DFT results

compound, system, method, remark, result
a shorted capacitor of tetragonal (P42/nmc) HfO2 (100) between N-ended TiN(111) electrodes, "8 cation planes thick, clamped to the polar phase's lattice, pseudocubic indices, fourfold axis in the plane along the polar phase's long axis, rock-salt TiN strained to fit the film, abrupt single-domain model", RPBE on r2SCAN+rVV10 geometries, not checked against measurements; an electrode reconstructed, magnitude of the normal component of the electric field within the film 0.3 MV/cm
an O vacancy with added H near the interface of monoclinic HfO2(001) on amorphous SiO2, 2.5 Å into the monoclinic HfO2 from interface 1, r2SCAN, one site in one model; a metastable level in HSE06; the passivant doesn't stay bonded at the defect; a nearby site is lower; a lower state of another sort isn't counted; its depth differs with its charge; the same calculation in HSE06 missed its lab check, CTL (+2/+1) relative to the m-HfO2 VBM 1.24 eV
fluorinated m-HfO2(-111) slab with 18.3 F atoms per nm² of surface, "surface Hf atom (bonded to 5 F and 2 O, and to C of the adsorbate; 0.8 Å below the adsorbate-free surface's top heavy atom) beside intact adsorbed MgCp2, coverage 0.76 × 10¹⁴ cm⁻²", HSE06 ΔSCF on r2SCAN+rVV10 geometries, "its lab check passed, but had no case like this; the surface is metastable, as it has a lower form; partly dissociated, with a bond stretched by over 18%; a bond of the surface opens; less sure, as electrons probably drifted into a level that the hole pulls down; less sure for a transition metal in a compound", XPS chemical shift of Hf 4f7/2 from the substrate component 1.47 eV
Si3H8 adsorbed on Si-terminated CoSi2(111) precovered with 5.4 Co per nm², 1.12 nm² cell, r2SCAN+rVV10//rev-vdW-DF2, the same calculation in rev-vdW-DF2 missed its lab check on clean surfaces; may include the slab's own magnetism; a pose with a barely broken bond is lower; an adsorbed state may be short-lived; it may split as it lands, chemisorption or physisorption energy (negative if bound) -3.16 eV
wurtzite AlN(0001) capacitor with short-circuited Al(111) electrodes, "8 cation planes thick, fcc Al strained to fit the film, abrupt single-domain model, polarized from bottom to top, with one N vacancy in the outermost layer at the bottom interface, one per 58 Å², neutral cell, planes counted from the interface that the polarization points away from", r2SCAN+rVV10, not checked against measurements; an electrode reconstructed, defect-induced band shift in cation layer 1 with respect to the Fermi level -0.41 eV; defect-induced band shift in cation layer 2 with respect to the Fermi level -0.17 eV; defect-induced band shift in cation layer 3 with respect to the Fermi level -0.13 eV; defect-induced band shift in cation layer 4 with respect to the Fermi level -0.10 eV; defect-induced band shift in cation layer 5 with respect to the Fermi level -0.08 eV; defect-induced band shift in cation layer 6 with respect to the Fermi level -0.06 eV
N substituting for O near the interface of Al2O3 on GaN(0001), "N-face (000-1) GaN/a-Al2O3 interface 2, site 4.6 Å into the Al2O3, bonded to 3 Al", HSE06, one site in one model; this method missed its lab check; includes rebonding, defect level above the GaN VBM for a change of charge from +1 to 0 with atoms frozen in the initial-state geometry 2.61 eV; energy gained by relaxing the defect in charge state 0 from the geometry of charge state +1 1.64 eV; ΔQ (+1/0) 5.1 amu^½ Å
(CH3)3CNH2* dissociation to CH3C(CH2)(CH3)NH2* + H* on O/Mo(110) with 10.7 O atoms/nm², supercell area of 1.12 nm², harmonic transition-state theory on RPBE//rev-vdW-DF2, "the layer has a lower arrangement that the search missed; the layer rearranges into a higher form than its reference, and a lower one may exist; any barrier to entering the layer is left out; may be too fast, as any rise to the separated fragments isn't counted", "log₁₀ of the reaction probability per gas-surface collision at 300 °C, without blocking by the layer -13.6"
rock salt GaN with Li on 4.17% of the cation sites and P on 4.17% of the cation sites, "stress-free, one quasi-random Ga44Li2P2N48 cell", r2SCAN+rVV10, -, N effective coordination number 5.4; mean bond length at N sites 2.065 Å